{"compound": "Zr3Ge2", "space_group": "P4/mbm", "method": "r²SCAN", "single-crystal elastic constant C11 [GPa]": 260, "single-crystal elastic constant C12 [GPa]": 62.0, "single-crystal elastic constant C13 [GPa]": 84.0, "single-crystal elastic constant C33 [GPa]": 198, "single-crystal elastic constant C44 [GPa]": 98.1, "single-crystal elastic constant C66 [GPa]": 75.3}
{"compound": "BiUTiO6", "space_group": "P-31c, no. 163", "method": "r²SCAN+U shifted to the HSE06 gap", "E_onset (direct absorption, α = 1/μm) [eV]": 3.31, "computed absorption edge offset above Eg [eV]": 0.30, "E_onset (direct absorption, α = 10/μm) [eV]": 4.30, "absorption coefficient at 589 nm from direct transitions [per μm]": 0.00, "ideal solar cell efficiency for a 0.5 μm thick absorber with direct absorption only [%]": 1.3}
{"compound": "ZrCoC", "space_group": "P-62m, no. 189", "method": "r²SCAN", "mean Bader basin volume V_Bader of Zr [Å^3]": 11.6, "mean Bader basin volume V_Bader of Co [Å^3]": 11.2, "mean Bader basin volume V_Bader of C [Å^3]": 11.5}
{"compound": "La2Rh3Sb2", "space_group": "I213, no. 199", "method": "r²SCAN", "single-crystal elastic constant C11 [GPa]": 121, "single-crystal elastic constant C12 [GPa]": 52.7, "single-crystal elastic constant C44 [GPa]": 28.3}
{"compound": "SrMg5Cu2", "space_group": "Immm, no. 71", "method": "r²SCAN", "enthalpy of formation [eV per atom]": -0.06}
{"compound": "CaAgGa2", "space_group": "Cmcm, no. 63", "method": "r²SCAN", "shear modulus [GPa]": 40.5, "elastic modulus [GPa]": 101, "Poisson's ratio ν": 0.24, "ρ_calc [g/cc]": 5.97, "incompressibility K [GPa]": 64.5, "universal elastic anisotropy index": 0.18}
{"compound": "Ti2MoPt", "space_group": "Fm-3m, no. 225", "method": "r²SCAN", "density of states at the Fermi level [per eV per atom]": 0.35}
{"compound": "YbFeO4", "space_group": "I41/amd, no. 141", "method": "r²SCAN+U", "saturation magnetic polarisation Js [T]": 0.31, "spin polarization at the Fermi level [%]": 100}
{"compound": "Y2Pt4GaAl", "space_group": "P-3m1, no. 164", "method": "r²SCAN", "remark": "metallic, and in good metals electrons carry most of the heat", "B/G": 2.87, "vl [km s⁻¹]": 4.17, "transverse sound velocity [km s⁻¹]": 2.03, "vm [km s⁻¹]": 2.29, "Debye temperature TD [K]": 257, "minimum phonon thermal conductivity [W m-1 K-1]": 0.65}
{"compound": "Ti3VIn2C2", "space_group": "P3m1, no. 156", "method": "r²SCAN", "maximum spin moment within an atomic sphere [μ_B]": 0.58}
{"compound": "Sc2HfIr2", "space_group": "P-3m1", "method": "r²SCAN", "average imaginary part of the interband relative permittivity (800–2500 nm)": 12}
{"compound": "Sr8PdPt2", "space_group": "C2/m, no. 12", "method": "r²SCAN", "plasma frequency ωp [eV]": 2.10, "r.m.s. Fermi speed [×10⁵ m/s]": 3.69, "ρ0λ product [×10⁻¹⁶ Ω m²]": 43.0, "smallest intraband plasma frequency [eV]": 1.98, "maximum plasma frequency [eV]": 2.30, "ρλ along the most favorable axis [×10⁻¹⁶ Ω m²]": 37.1}
{"compound": "BaMgNiH4", "space_group": "P213", "method": "r²SCAN shifted to the HSE06 gap", "refractive index extrapolated to infinite wavelength": 2.45, "ε∞": 6.02, "refractive index n (λ = 589 nm)": 2.76, "E_onset (direct absorption, α = 1/μm) [eV]": 2.64, "computed absorption edge offset above Eg [eV]": 0.20, "E_onset (direct absorption, α = 10/μm) [eV]": 2.81}
{"compound": "C13H16O4S2", "space_group": "P21, no. 4", "method": "r²SCAN+rVV10", "me* along b [m_e]": 4.0}
{"compound": "Sr2B2O5", "space_group": "P21/c, no. 14", "method": "r²SCAN", "mean Bader basin volume V_Bader of Sr [Å^3]": 17.2, "mean Bader basin volume V_Bader of B [Å^3]": 1.7, "mean Bader basin volume V_Bader of O [Å^3]": 17.0}
{"compound": "Tl3Dy2AcTe6", "space_group": "C2/m, no. 12", "method": "r²SCAN+rVV10 shifted to the HSE06 gap", "n (E ∥ b, λ = 589 nm)": 3.38, "real part of the refractive index at 589 nm with the electric field 8° off the a axis": 3.38, "refractive index approximately perpendicular to (001) at a wavelength of 589 nm": 3.45}
{"compound": "AgNiTe", "space_group": "F-43m", "method": "r²SCAN", "plasma frequency ωp [eV]": 5.07, "r.m.s. Fermi speed [×10⁵ m/s]": 5.66, "ρ0λ product [×10⁻¹⁶ Ω m²]": 11.1}
{"compound": "ScTiAl", "space_group": "P63/mmc, no. 194", "method": "r²SCAN", "saturation magnetic polarisation Js [T]": 0.37, "spin polarization at the Fermi level [%]": 12}
{"compound": "Sr2GeO4", "space_group": "P21/c, no. 14", "method": "r²SCAN", "effective mass of electrons [m_e]": 0.42}
{"compound": "ScCuSn", "space_group": "P63mc, no. 186", "method": "r²SCAN", "electric field gradient (EFG) Vzz at scandium nuclei [×10²¹ V/m²]": -0.85, "scandium electric field gradient (EFG) asymmetry parameter": 0.00, "Sc quadrupolar coupling magnitude [MHz]": 4.50, "highest Sc NQR frequency [MHz]": 0.964, "electric field gradient (EFG) Vzz at copper nuclei [×10²¹ V/m²]": -0.35, "copper electric field gradient (EFG) asymmetry parameter": 0.00}
{"compound": "Y3Ni7Si2", "space_group": "R-3m, no. 166", "method": "r²SCAN", "⟨q_Bader⟩(Y) [e]": 1.59, "⟨q_Bader⟩(Ni) [e]": -0.71, "⟨q_Bader⟩(Si) [e]": 0.10}
{"compound": "TiIrGa", "space_group": "P-62m, no. 189", "method": "r²SCAN", "remark": "metallic, and in good metals electrons carry most of the heat", "electronic thermal conductivity at 300 K from the Wiedemann–Franz law (PBEsol+SOC) [W m-1 K-1]": 7.3, "B/G": 2.18, "vl [km s⁻¹]": 5.32, "transverse sound velocity [km s⁻¹]": 2.84, "vm [km s⁻¹]": 3.17, "Debye temperature TD [K]": 383, "minimum phonon thermal conductivity [W m-1 K-1]": 1.0}
{"compound": "SrFe12O19", "space_group": "P63/mmc", "experimental value": "saturation magnetisation 0.46 T (298 K)", "method": "r²SCAN+U", "saturation magnetic polarisation Js [T]": 0.67}
{"compound": "NaGe6As6", "space_group": "C2/m, no. 12", "method": "r²SCAN", "remark": "metallic, and in good metals electrons carry most of the heat", "B/G": 1.91, "vl [km s⁻¹]": 3.15, "transverse sound velocity [km s⁻¹]": 1.75, "vm [km s⁻¹]": 1.95, "Debye temperature TD [K]": 201, "minimum phonon thermal conductivity [W m-1 K-1]": 0.44}
{"compound": "TaV2Sn", "space_group": "P4/mmm", "method": "r²SCAN", "atomic volume [Å³/atom]": 16.8}
{"compound": "La2MgPd4P3", "space_group": "P-4m2, no. 115", "method": "r²SCAN", "remark": "metallic, and in good metals electrons carry most of the heat", "B/G": 2.99, "vl [km s⁻¹]": 4.72, "transverse sound velocity [km s⁻¹]": 2.27, "vm [km s⁻¹]": 2.55, "Debye temperature TD [K]": 287, "minimum phonon thermal conductivity [W m-1 K-1]": 0.74}
{"compound": "Sr4Al6O12S", "space_group": "I-43m, no. 217", "method": "r²SCAN shifted to the HSE06 gap", "E_onset (direct absorption, α = 10/μm) [eV]": 5.76, "absorption coefficient at 589 nm from direct transitions [per μm]": 0.00, "ideal solar cell efficiency for a 0.5 μm thick absorber with direct absorption only [%]": 0.0}
{"compound": "K2CeAcO4", "space_group": "P2/m, no. 10", "method": "r²SCAN+U", "m*_DOS (electrons) [m_e]": 0.65, "electron effective density of states (Nc) at 300 K [cm^-3]": 1.3e+19, "CB1–CB2 separation within the CBM spin channel [eV]": 0.03, "effective hole mass for density of states calculations [m_e]": 30, "valence band effective density of states Nv at 300 K [cm^-3]": 4.2e+21, "separation of the two highest valence bands in the VBM spin channel [eV]": 2.51}
{"compound": "MgHgCd2S4", "space_group": "I-42m, no. 121", "method": "r²SCAN+rVV10 shifted to the HSE06 gap", "computed absorption edge offset above Eg [eV]": 0.03, "E_onset (direct absorption, α = 10/μm) [eV]": 3.32, "absorption coefficient at 589 nm from direct transitions [per μm]": 0.00, "ideal solar cell efficiency for a 0.5 μm thick absorber with direct absorption only [%]": 17.2}
{"compound": "Sr2Cu(BO3)2", "space_group": "C2/m, no. 12", "method": "r²SCAN+U", "computed VBM–CBM gap [eV]": 2.33}
{"compound": "C10H11BrN4", "space_group": "P-1", "method": "r²SCAN+rVV10", "B/G": 2.78, "vl [km s⁻¹]": 3.34, "transverse sound velocity [km s⁻¹]": 1.65, "vm [km s⁻¹]": 1.85, "Debye temperature TD [K]": 255, "minimum phonon thermal conductivity [W m-1 K-1]": 0.79}
{"compound": "La6SnAs2Te3", "space_group": "C2/m", "method": "r²SCAN+rVV10", "normalized first moment of the occupied Sn 5p projected density of states about EF [eV]": -1.28, "number of 4s electrons per arsenic atom in filled states": 1.5, "normalized first moment of the occupied As 4s projected density of states about EF [eV]": -10.54, "number of 4p electrons per arsenic atom in filled states": 3.8, "normalized first moment of the occupied As 4p projected density of states about EF [eV]": -2.55, "number of 5s electrons per tellurium atom in filled states": 1.6}